Simulation summary

Q: What does r2SCAN meta-GGA give for Ca5Au4 [P21/c, no. 14]?
A: The energy of the lowest plasmon mode is 8.95 eV and the energy width ΔE of the hyperbolic window is 0.00 eV.

Q: What does r2SCAN meta-GGA give for Tm2Au2In [P4/mbm]?
A: The energy of the lowest plasmon mode is 11.84 eV.

Q: What does r2SCAN meta-GGA give for Mg3Ir [P63cm, no. 185]?
A: The energy of the lowest plasmon mode is 13.38 eV and the energy width ΔE of the hyperbolic window is 0.00 eV.

Task: estimate the r2SCAN meta-GGA result for Pt5AlGe [P4/mmm, no. 123].
Answer: energy of the lowest plasmon mode 21.96 eV and energy width ΔE of the hyperbolic window 0.00 eV

Q: What does r2SCAN meta-GGA give for YbFe4Ge2 [P42/mnm]?
A: The energy of the lowest plasmon mode is 16.87 eV.

Task: estimate the r²SCAN+rVV10 result for In5Bi3 [I4/mcm, no. 140].
Answer: energy of the lowest plasmon mode 11.97 eV

Task: estimate the r2SCAN meta-GGA result for CeRh2Si [Cmcm].
Answer: energy of the lowest plasmon mode 14.43 eV and energy width ΔE of the hyperbolic window 0.00 eV

Task: estimate the r2SCAN meta-GGA result for HfRhGa [P-62m, no. 189].
Answer: energy of the lowest plasmon mode 15.88 eV and energy width ΔE of the hyperbolic window 0.00 eV